Simulation summary

| compound | symmetry | system | method | remark | result |
|---|---|---|---|---|---|
| amorphous 4:1:1 indium-gallium-zinc oxide | - | O atom (bonded to 2 In and 1 Ga at 1.85 to 2.12 Å), pristine, quenched model 3 | HSE06 on r2SCAN geometries | such values missed their lab check; a learned potential made the glass | nuclear quadrupole coupling constant C_Q of ¹⁷O 5.56 MHz |
| amorphous 2:3:1 indium-gallium-zinc oxide | - | In atom (bonded to 6 O at 2.12 to 2.25 Å), pristine, quenched model 1 | LAK on r2SCAN geometries | such values missed their lab check, which had only other elements; a learned potential made the glass | QCC C_Q for In-115 129 MHz |
| the reaction O2* → 2 O* on Ru(0001) precovered with 5.9 O per nm² | - | 1.02 nm² cell | optB88-vdW//rev-vdW-DF2 | the same calculation in rev-vdW-DF2 missed its lab check on clean surfaces' barriers; any barrier to entering the layer is left out; no saddle, as the path falls straight to the products; the top lies below the separated reactants or products | maximum energy along the proposed reaction path, relative to the gas-phase reactant -2.01 eV |
| a-SiO₂ (4.1 OH/nm²) | - | N atom (in C3H10N, which has no bond to the surface; bonded to H and 3 C; donating an H bond to O) of reacted NMe3 (turned into C3H10N (with H from the slab, with no bond to the surface)), adsorbate coverage of 0.69 per nm² | r2SCAN ΔSCF on r2SCAN+rVV10 geometries | its lab check passed, but had no case like this; one small patch, and a learned potential made the glass; the surface is metastable, as it has a lower form; other products may be lower | N 1s core-level binding energy (CLBE, from the surface's pre-adsorption vacuum level, aligned to one measured peak) 407.42 eV |
| gaseous n-C3F7I | - | name: heptafluoro-1-iodopropane | B2GP-PLYP-D3(BJ)//ωB97X-D3(BJ) | not checked against measurements; spin-contaminated | anion VDE 3.07 eV |
| gas-phase reaction SiH(NMe2)3 + HF → SiF(NMe2)3 + H2 | - | - | r2SCAN-D4//PBE0-D3(BJ) | not checked against measurements; the barrier from the reactants' complex may be much higher | enthalpy of activation at 298 K (one step, relative to separated reactants) 86.6 kJ mol⁻¹ |
| β-phase Si₃N₄(0001) with 6.0 nm⁻² NH₂ and 6.0 nm⁻² NH, with 2.0 nm⁻² NH₂ exchanged for Cl | - | reaction NH2(surface) + 1/2 Cl2(g) → Cl(surface) + 1/2 N2(g) + H2(g), lateral cell area of 1.50 nm² | RPBE//r2SCAN+rVV10 | not checked against measurements | mean ΔE_rxn from zero up to this coverage -0.61 eV |
| non-crystalline Ga-Zn oxide of metal composition Ga:Zn = 1:5 | - | O atom (bonded to 4 Zn at 1.94 to 2.21 Å), pristine, quenched model 2 | HSE06 on r2SCAN geometries | such values missed their lab check; a learned potential made the glass | nuclear quadrupole coupling constant C_Q of ¹⁷O 2.61 MHz |
| an isolated pair of neutral Te and La atoms | - | lowest electronic state found, head-on collision, by centre-of-mass energy | scalar-relativistic PBE0 | not checked against measurements | classical turning point at 1 eV 2.117 Å; classical turning point at 3 eV 2.050 Å; classical turning point at 10 eV 1.892 Å; classical turning point at 30 eV 1.650 Å; classical turning point at 100 eV 1.320 Å; classical turning point at 300 eV 1.022 Å |
| gas-phase dissociative electron attachment e⁻ + GaHEt → GaH⁻ + C2H5 | - | - | B2GP-PLYP-D3(BJ)//ωB97X-D3(BJ) | not checked against measurements | thermochemical threshold at 0 K 1.22 eV |
| reaction OH* → H* + O* on N-terminated ε-TaN(10-11) | - | - | harmonic transition-state theory on rev-vdW-DF2 | this method missed its lab check on barriers | log10 k_fwd (s⁻¹) at 200 °C 7.0; log10 k_fwd (s⁻¹) at 300 °C 8.0; log10 k_fwd (s⁻¹) at 400 °C 8.7; base-10 logarithm of the per-site reverse rate constant in s⁻¹ at 300 °C and unit coverages -2.3 |
| hexagonal Hf₅Ge₃ | P6₃/mcm, hexagonal | r2SCAN-relaxed structure | r2SCAN + Boltzmann transport with a constant mean free path | not checked against measurements | transverse orbital magnetoresistance Δρ/ρ at Bλ = 100 T nm (averaged over three axes) 2.2 %; transverse orbital magnetoresistance Δρ/ρ at Bλ = 1000 T nm (averaged over three axes) 43 %; orbital LMR at B × MFP = 100 T nm (mean of three axes) 0.93 %; orbital LMR at B × MFP = 1000 T nm (mean of three axes) 15 % |
| Hf₀.₅Zr₀.₅O₂ (polar orthorhombic, Pca2_1) co-doped with Ga on 6.25% and Sc on 6.25% of cation sites, with charge-compensating vacancies on 3.12% of the O sublattice | - | zero stress, one Hf₁₄Zr₁₄Ga₂Sc₂O₆₂ special quasirandom structure (SQS) | r2SCAN+rVV10 | a more distorted form of the stress-free polar phase is lower | mean Z* of Ga 3.48 e; mean Z* of Hf 5.17 e; mean Z* of Zr 5.26 e; mean Z* of Sc 3.94 e; mean Z* of O -2.60 e |
| m-hafnium dioxide | - | As_Hf center, charge +1, atom: Hf with 7 O at 2.03 to 2.28 Å, 3.8 Å from the defect | HSE06 ΔSCF on r2SCAN geometries | such values missed their lab check, which had only other elements; the frozen core may make Hf's shifts 10 to 20% too large | Hf 4f binding energy shift with respect to the pristine bulk 0.51 eV |
| reaction Co(Me-amd)2* + H* → Co(Me-amd)* + HMe-amd* on Si-terminated CoSi2(111) | - | HMe-amd: N,N'-dimethylacetamidine, Me-amd: N,N'-dimethylacetamidinate | optB88-vdW//rev-vdW-DF2 | the same calculation in rev-vdW-DF2 missed its lab check | barrier height from the separately adsorbed reactants 0.83 eV |
| Si₂N₂O layer on Si(001) | - | Si dangling bond (backed by three Si, a centre of the Pb family) near the interface, 0.8 Å into the Si from interface 1, total charge 0, reaction: Si-H → H in one of that atom's back bonds | RPBE | one path at one site in one model; the same calculation in HSE06 missed its lab check | forward barrier height 1.62 eV |
| polar orthorhombic ZrO₂ (space group Pca2_1) with 6.25% of the cations replaced by Sc and 3.12% by Mo | - | zero stress, one Zr₂₉Sc₂MoO₆₄ special quasirandom structure (SQS) | HSE | not checked against measurements | lattice parameter a 5.291 Å; b 5.050 Å; unit-cell edge c 5.082 Å |
| non-crystalline In-Ga oxide of metal composition In:Ga = 3:1 | - | In atom (bonded to 6 O; to 5 O without the defect; 2.71 Å from the defect) at interstitial H (charge +1; as a hydroxyl; nearest metals In at 2.5 Å, In at 2.7 Å, In at 2.7 Å, In at 2.9 Å and In at 3.2 Å) | HSE06 on r2SCAN geometries | such values missed their lab check, which had only other elements; a learned potential made the glass | QCC C_Q for In-115 142 MHz |
| V_O with added H near the a-HfO₂/a-InGa₃Zn₂O₈ interface | - | 0.7 angstroms inside the InGa₃Zn₂O₈ (amorphous) from interface 2 | HSE | one site in one model; the passivant doesn't stay bonded at the defect; its depth differs with its charge | total spin magnetisation in charge state +3 0.00 μB; nearest-neighbour distance of the H atom (H–O), q = +3 0.960 Å; intrinsic atomic orbital (IAO) partial charge of H in charge state +3 0.37 e |
| interstitial H in amorphous In-Ga-Zn oxide (In:Ga:Zn = 5:1:6) | - | mean over 5 sites with 3 In around the hydroxyl's O, Fermi level at the conduction band minimum, against ½H2 | HSE | a learned potential made the glass; not checked against measurements | formation energy at charge +1 -0.99 eV |
| peroxy linkage formed by self-trapped holes (charge state +2) in an amorphous oxide of In and Zn in the atomic ratio 2:1 | - | on atoms within a few Å of an O site at the top of the valence band, originally bonded to Zn at 1.89 Å, In at 2.05 Å, Zn at 2.10 Å, In at 2.19 Å | r²SCAN | a learned potential made the glass; not checked against measurements, and a related check on crystals missed; one site in one model; includes a lasting rearrangement of the glass; the holes would rather be in the valence band | Ec − ε(0/2+) 1.05 eV; ε(0/2+) − Ev -0.13 eV |
| In dangling bond (back-bonded to two As and one O) near the HfO₂/In-terminated InAs(001) interface | - | 0.3 Å into the InAs from interface 1, the upper cation-terminated (001) face of InAs against HfO2, total charge 0, reaction: In• + H2O → In-OH + H | HSE | one path at one site in one model; the released atom ends up bonded, not free; an end point may not be fully relaxed; not checked against measurements | formation energy of the initial state from the neutral dangling bond and gas-phase H₂O -0.21 eV |
| free-standing Hf₀.₅Zr₀.₅O₂ slab (parent phase: monoclinic P21/c, orientation: (1̄11), cation layers: 3) | - | hafnium and zirconium occupying alternate planes, 4 H₂O added to each face of the 44 Å² cell | r2SCAN+rVV10 | not checked against measurements | energy with respect to the bulk monoclinic (P21/c) phase and isolated H₂O at 0 K -182.3 meV per cation |
| Si(001)-(2×1):H with rebonded SB steps | - | reaction SiHCl(g) + H* → SiH2Cl* (insertion in a surface bond) at a surface Si atom that is rebonded to a step, 4.73 nm² slab cell | HSE06-D3(BJ)//r2SCAN+rVV10 | not checked against measurements | reactant adsorption energy (negative if bound) -1.25 eV; ΔE_rxn from the separated reactants to the product, at the most favourable site found -2.65 eV |
| a-Al₂O₃ (7.2 OH/nm²) | - | reaction Ru(tmm)(CO)3 → Ru(tmm)(CO)2* + CO (Ru(tmm)(CO)3 = tricarbonyl(trimethylenemethane)ruthenium) at a full inhibitor layer of aniline (bound by aniline + OH* → C6H6N* + H2O; 4.5 per nm²), less one molecule per cell,, lateral cell area: 1.11 nm² | ωB97M-V//r2SCAN+rVV10 | not checked against measurements; from a constrained structure, not a true saddle; one patch of a glass that a learned potential made; the slab has a lower form | apparent activation energy relative to the separated reactants 2.88 eV; ETS − EIS, with the adsorbed state as initial state (IS) 3.44 eV; ΔETS = ETS(with inhibitor) − ETS(without inhibitor), best site on each surface 2.18 eV |
| gaseous P(iBu)Cl2 | - | - | PBE0-D3(BJ) | - | magnitude of the dipole moment 2.53 D; energy of the highest occupied molecular orbital -7.34 eV; calculated HOMO-LUMO separation 6.42 eV; zero-point correction 331.3 kJ mol⁻¹; S⦵(298 K) 409 J/(mol K); harmonic vibrational frequency of the most intense IR band 515 cm^-1 |
| Σ13[1̄11](431) symmetrical tilt grain boundary in FCC rhodium | - | - | r²SCAN | - | site-to-nucleus distance of the largest interstitial site 2.19 Å |
| the gas-phase dissociative ionization e⁻ + In(NMe2)3 → In(NMe2)2⁺ + NMe2 + 2 e⁻ | - | - | r2SCAN-D4//ωB97X-D3(BJ) | not checked against measurements; a ground state's spin is unsure | thermochemical threshold at 0 K 8.44 eV |
| borophosphosilicate glass (Si₂₈B₆P₄O₇₅, B:P:Si = 3:2:14) | - | one NH3 molecule, at the limiting constriction of one cell, ringed by 8 Si, 1 B, 2 P and 11 O atoms, centre 2.25 Å from the nearest atom of the unperturbed matrix, nearest contact H–O at 2.10 Å | r2SCAN+rVV10 | the glass is a bond-switching model; the barrier is only a lower bound for its path; a lower path may be missing | jump length across the barrier 2.2 Å; largest shift in position of a glass atom from before to after the hop 0.3 Å; single-jump Ea from the less stable side (coarser settings) 0.22 eV; activation energy for that single hop out of the deeper well (coarser computational settings) 0.59 eV |
| gaseous RhCl(OH) | - | name: chloro(hydroxo)rhodium | ωB97X-D3(BJ) | - | Rh partial atomic charge (Hirshfeld) 0.49 e; Cl partial atomic charge (Hirshfeld) -0.28 e; net Hirshfeld charge of the hydroxide ligand -0.21 e; Hirshfeld spin density on Rh 2.37; Hirshfeld spin density on Cl 0.27; Hirshfeld spin population on the hydroxo ligand 0.36 |
| fluorinated wurtzite ZnO(10-10), with 11.9 F per nm² | - | reaction Zn* + 2 F* + 2 Hacac(g) → Zn vacancy + Zn(acac)2(g) + 2 HF(g) at a top Zn atom (originally bonded to 4 F and 1 O), 1.34 nm² cell | r2SCAN+rVV10 | this method missed its lab check on which materials etch; the surface is metastable, as it has a lower form | overall reaction energy, normalised to the number of atoms removed 1.66 eV |
| N dangling bond bonded to three Ga in the Al₂O₃/Al₀.₂₅Ga₀.₇₅N(0001) interfacial region | - | 1.0 Å into the Al0.25Ga0.75N from interface 2, the N face, (000-1), of Al0.25Ga0.75N against Al2O3, total charge 0, reaction: N• + H2 → N-H + H | r2SCAN+rVV10 | one path at one site in one model; a doubtful saddle; no saddle lies above both ends; not checked against measurements | activation energy of the reverse reaction 0.53 eV |